When an Ar_i^0 center in monoclinic Sr-Ag-Sn compound Sr3Ag8Sn in Cm, no. 8 (36-atom host supercell) is calculated with r2SCAN+SOC, the N(E) within ~0.4 eV of EF is 0.382 states/eV per atom.
We ran r²SCAN on a Cu_Ag center in tetragonal SrAg2Si2 (strontium silver silicide) in I4/mmm, no. 139 (dopant: Cu, 10%) and found that its N(E) within ~0.4 eV of EF is 0.296 states/eV per atom.
We ran r²SCAN on tetragonal Sr-Mg-Ag-Bi compound Sr2MgAg3Bi4 in P-4m2, no. 115 and found that its N(E) within ~0.4 eV of EF is 0.138 states/eV per atom.
When a neutral Cu-on-Sr antisite (site 2 of 2) in Sr2CuO2ClI in I4mm (35-atom cell) is calculated with r²SCAN, the N(E) within ~0.4 eV of EF is 0.187 states/eV per atom.
We ran HSE on a v_Yb^0 center in cubic Ba2YbReO6 (barium ytterbium rhenium oxide) in Fm-3m, no. 225 (40-atom host supercell) and found that its N(E) within ~0.4 eV of EF is 0.223 states/eV per atom.
We ran r2SCAN-L on an Au_Pd^0 center in orthorhombic Pd-Au-Ag compound PdAu2Ag5 in Pbam, no. 55 (32-atom host supercell) and found that its N(E) within ~0.4 eV of EF is 0.291 states/eV per atom.
When a Zn_Co center in monoclinic La-Co-Sn compound La3Co2Sn7 in P2/m, no. 10 (1 of 4 replaced) is calculated with vdW-DF-cx, the N(E) within ~0.4 eV of EF is 0.522 states/eV per atom.
When a v_Pt^0 center in tetragonal Zr-Ir-Pt compound ZrIr2Pt in P4/mmm, no. 123 (32-atom host supercell) is calculated with HSEsol, the N(E) within ~0.4 eV of EF is 0.429 states/eV per atom.